Computed values

gas-phase dissociative ionization e⁻ + AlMe2(NSi2H6) → AlMe2 + NSi2H6⁺ (rearranged) + 2 e⁻ by r2SCAN-D4//ωB97X-D3(BJ) (remark: not checked against measurements) => minimum energy thermochemically required for the reaction at 0 K 10.69 eV